Within r2SCAN, an O atom (bonded to 1 Ga and 3 Zn; 3.68 Å from the defect) at an O vacancy holding one H (charge -1; as H on metal; the missing O was bonded to 1 Ga and 3 Zn; nearest metals Ga at 1.5 Å, Zn at 1.7 Å, Zn at 1.8 Å, Zn at 2.0 Å and Ga at 3.3 Å) in amorphous Ga-Zn-O with Ga:Zn = 1:1 (remark: not checked against measurements; a learned potential made the glass; metals trap two of the electrons, and in HSE06 such forms are almost never as stable as charge +1; without the cell's charged background, about 0.2 eV higher per unit of positive charge; with the core hole its sign may differ) is found to have an initial-state O 1s binding energy relative to the average for oxygen in the defect-free film of 0.30 eV and an initial-state O 1s core-level binding energy shift relative to the same atom in the defect-free structure of -0.01 eV. Within r2SCAN, an O atom (bonded to 1 In, 1 Ga and 1 Zn; 2.63 Å from the defect) at interstitial H (charge -1; as H on metal; nearest metals Zn at 1.6 Å, Zn at 1.7 Å, Ga at 3.0 Å, In at 3.1 Å and Zn at 3.1 Å) in underdense amorphous InGaZnO4 of density 5.24 g/cm³ (remark: not checked against measurements; a learned potential made the glass; usually not the lowest form at this charge; includes a lasting rearrangement of the glass; without the cell's charged background, about 0.2 eV higher per unit of positive charge; with the core hole its sign may differ) is found to have an initial-state O 1s binding energy relative to the average for oxygen in the defect-free film of -0.36 eV and an initial-state O 1s core-level binding energy shift relative to the same atom in the defect-free structure of -0.27 eV. Within r2SCAN, an O atom (bonded to 3 In and 1 Ga; 2.92 Å from the defect) at interstitial H (charge -1; as H on metal; nearest metals In at 1.9 Å, In at 1.9 Å, Ga at 2.8 Å, Ga at 2.9 Å and In at 3.2 Å) in amorphous In-Ga-Zn oxide (In:Ga:Zn = 4:2:3) (remark: not checked against measurements; a learned potential made the glass; usually not the lowest form at this charge; without the cell's charged background, about 0.2 eV higher per unit of positive charge; with the core hole its sign may differ) is found to have an initial-state O 1s binding energy relative to the average for oxygen in the defect-free film of 0.33 eV and an initial-state O 1s core-level binding energy shift relative to the same atom in the defect-free structure of 0.06 eV. Within r2SCAN, an O atom (bonded to 3 In; 2.37 Å from the defect) at an O vacancy holding two H (charge 0; as two H on metals; the missing O was bonded to 4 In; nearest metals In at 2.0 Å, In at 2.1 Å, In at 2.9 Å, In at 3.2 Å and In at 3.6 Å) in amorphous form of In2O3 (remark: not checked against measurements; a learned potential made the glass; the structure isn't a minimum in HSE06; with the core hole its sign may differ) is found to have an initial-state O 1s binding energy relative to the average for oxygen in the defect-free film of -0.04 eV and an initial-state O 1s core-level binding energy shift relative to the same atom in the defect-free structure of 0.06 eV. An O atom (bonded to 4 Zn; 2.91 Å from the defect) at an O vacancy holding one H (charge -1; as H on metal; the missing O was bonded to 2 Ga and 1 Zn; nearest metals Ga at 1.8 Å, Zn at 1.9 Å, Ga at 2.7 Å, Ga at 3.1 Å and Ga at 3.4 Å) in amorphous In-Ga-Zn oxide (In:Ga:Zn = 1:1:4) was studied in r2SCAN (remark: not checked against measurements; a learned potential made the glass; it may ionize in a larger cell; metals trap two of the electrons, and in HSE06 such forms are almost never as stable as charge +1; without the cell's charged background, about 0.2 eV higher per unit of positive charge; with the core hole its sign may differ), where its initial-state O 1s binding energy relative to the average for oxygen in the defect-free film equals -0.03 eV and its initial-state O 1s core-level binding energy shift relative to the same atom in the defect-free structure equals -0.04 eV. An O atom (bonded to 3 In and 1 Zn; 3.05 Å from the defect) at an O vacancy holding two H (charge 0; as two H on metals; the missing O was bonded to 1 In, 1 Ga and 2 Zn; nearest metals Zn at 1.9 Å, Ga at 1.9 Å, Zn at 2.2 Å, In at 2.8 Å and Ga at 3.4 Å) in amorphous mixed oxide of indium, gallium and zinc in the atomic proportions 3:1:2 was studied in r2SCAN (remark: not checked against measurements; a learned potential made the glass; with the core hole its sign may differ), where its initial-state O 1s binding energy relative to the average for oxygen in the defect-free film equals 0.00 eV and its initial-state O 1s core-level binding energy shift relative to the same atom in the defect-free structure equals -0.10 eV. Within r2SCAN, an O atom (bonded to 1 In, 1 Ga and 1 Zn; to 1 In, 2 Ga and 1 Zn without the defect; 2.09 Å from the defect) at interstitial H (charge +1; as a hydroxyl; nearest metals Zn at 2.4 Å, In at 2.6 Å, In at 2.6 Å, Ga at 2.9 Å and Ga at 3.0 Å) in amorphous mixed oxide of indium, gallium and zinc in the atomic proportions 1:2:1 (remark: not checked against measurements; a learned potential made the glass; without the cell's charged background, about 0.2 eV higher per unit of positive charge; with the core hole its sign may differ) is found to have an initial-state O 1s binding energy relative to the average for oxygen in the defect-free film of -0.48 eV and an initial-state O 1s core-level binding energy shift relative to the same atom in the defect-free structure of -0.82 eV. An O atom (bonded to 2 Ga and 2 Zn; 3.00 Å from the defect) at an O vacancy (charge 0; the missing O was bonded to 2 Ga and 1 Zn; nearest metals Ga at 1.5 Å, Ga at 1.7 Å, Zn at 2.2 Å, Ga at 3.2 Å and Ga at 3.3 Å) in amorphous Ga-Zn-O with Ga:Zn = 2:1 was studied in r2SCAN (remark: not checked against measurements; a learned potential made the glass; with the core hole its sign may differ), where its initial-state O 1s binding energy relative to the average for oxygen in the defect-free film equals -0.12 eV and its initial-state O 1s core-level binding energy shift relative to the same atom in the defect-free structure equals -0.18 eV. Within r2SCAN, an O atom (bonded to 1 Ga and 2 Zn; to 1 Ga and 3 Zn without the defect; 3.08 Å from the defect) at an O vacancy (charge +2; the missing O was bonded to 2 Ga and 2 Zn; nearest metals Ga at 2.1 Å, Zn at 2.4 Å, Zn at 2.8 Å, Ga at 3.0 Å and Zn at 3.4 Å) in amorphous Ga-Zn oxide (Ga:Zn = 1:2) (remark: not checked against measurements; a learned potential made the glass; includes a lasting rearrangement of the glass; without the cell's charged background, about 0.2 eV higher per unit of positive charge; with the core hole its sign may differ) is found to have an initial-state O 1s binding energy relative to the average for oxygen in the defect-free film of 0.00 eV and an initial-state O 1s core-level binding energy shift relative to the same atom in the defect-free structure of -0.18 eV. An O atom (bonded to 1 In and 2 Ga; 1.77 Å from the defect) at interstitial H (charge -1; as a hydroxyl; nearest metals Ga at 2.3 Å, In at 2.4 Å, In at 2.4 Å, Zn at 2.5 Å and Ga at 2.5 Å) in amorphous mixed oxide of indium, gallium and zinc in the atomic proportions 2:2:1 was studied in r2SCAN (remark: not checked against measurements; a learned potential made the glass; it may ionize in a larger cell; metals trap two of the electrons, and in HSE06 such forms are almost never as stable as charge +1; without the cell's charged background, about 0.2 eV higher per unit of positive charge; with the core hole its sign may differ), where its initial-state O 1s binding energy relative to the average for oxygen in the defect-free film equals 0.32 eV and its initial-state O 1s core-level binding energy shift relative to the same atom in the defect-free structure equals 0.08 eV. An O atom (bonded to 4 In; 3.59 Å from the defect) at interstitial H (charge -1; as a hydroxyl; nearest metals Ga at 2.4 Å, In at 2.8 Å, In at 2.9 Å, In at 3.1 Å and Ga at 3.1 Å) in amorphous In-Ga-Zn oxide (In:Ga:Zn = 3:2:1) was studied in r2SCAN (remark: not checked against measurements; a learned potential made the glass; metals trap two of the electrons, and in HSE06 such forms are almost never as stable as charge +1; includes a lasting rearrangement of the glass; without the cell's charged background, about 0.2 eV higher per unit of positive charge; with the core hole its sign may differ), where its initial-state O 1s binding energy relative to the average for oxygen in the defect-free film equals 0.32 eV and its initial-state O 1s core-level binding energy shift relative to the same atom in the defect-free structure equals -0.21 eV. An O atom (neighbours In at 2.10 Å (which has 6 O), In at 2.12 Å (5 O), In at 2.14 Å (6 O)) in amorphous In-Ga-Zn oxide (In:Ga:Zn = 3:1:1) (defect-free, quenched sample 3) was studied in r2SCAN (remark: not checked against measurements; a learned potential made the glass), where its initial-state O 1s binding energy relative to the average for oxygen in the defect-free film equals -0.23 eV. An O atom (bonded to 3 Ga; 2.72 Å from the defect) at an O vacancy (charge +2; the missing O was bonded to 4 Ga; nearest metals Ga at 2.1 Å, Ga at 2.2 Å, Ga at 2.3 Å, Ga at 2.4 Å and Ga at 3.3 Å) in amorphous form of Ga2O3 was studied in r2SCAN (remark: not checked against measurements; a learned potential made the glass; without the cell's charged background, about 0.2 eV higher per unit of positive charge; with the core hole its sign may differ), where its initial-state O 1s binding energy relative to the average for oxygen in the defect-free film equals 0.37 eV and its initial-state O 1s core-level binding energy shift relative to the same atom in the defect-free structure equals 0.33 eV. Within r2SCAN, an O atom (bonded to 2 In and 1 Ga; 3.95 Å from the defect) at interstitial H (charge -1; as a hydroxyl; nearest metals Zn at 2.5 Å, In at 2.6 Å, In at 2.7 Å, In at 3.4 Å and In at 3.6 Å) in amorphous mixed oxide of indium, gallium and zinc in the atomic proportions 10:1:1 (remark: not checked against measurements; a learned potential made the glass; it may ionize in a larger cell; metals trap two of the electrons, and in HSE06 such forms are almost never as stable as charge +1; includes a lasting rearrangement of the glass; without the cell's charged background, about 0.2 eV higher per unit of positive charge; with the core hole its sign may differ) is found to have an initial-state O 1s binding energy relative to the average for oxygen in the defect-free film of 0.30 eV and an initial-state O 1s core-level binding energy shift relative to the same atom in the defect-free structure of 0.14 eV. An O atom (bonded to 3 In and 1 Ga; to 2 In and 1 Ga without the defect; 2.83 Å from the defect) at an O vacancy holding one H (charge +1; as H on metal; the missing O was bonded to 3 In and 1 Ga; nearest metals In at 2.1 Å, Ga at 2.1 Å, In at 2.4 Å, In at 2.6 Å and In at 3.3 Å) in amorphous In-Ga-O with In:Ga = 2:1 was studied in r2SCAN (remark: not checked against measurements; a learned potential made the glass; without the cell's charged background, about 0.2 eV higher per unit of positive charge; with the core hole its sign may differ), where its initial-state O 1s binding energy relative to the average for oxygen in the defect-free film equals 0.67 eV and its initial-state O 1s core-level binding energy shift relative to the same atom in the defect-free structure equals 0.00 eV. An O atom (bonded to 1 In and 2 Ga; 3.67 Å from the defect) at an O vacancy (charge 0; the missing O was bonded to 1 In and 2 Ga; nearest metals Ga at 1.6 Å, In at 1.6 Å, Ga at 2.7 Å, Ga at 3.0 Å and In at 3.2 Å) in amorphous In-Ga oxide (In:Ga = 1:1) was studied in r2SCAN (remark: not checked against measurements; a learned potential made the glass; with the core hole its sign may differ), where its initial-state O 1s binding energy relative to the average for oxygen in the defect-free film equals 0.10 eV and its initial-state O 1s core-level binding energy shift relative to the same atom in the defect-free structure equals 0.02 eV.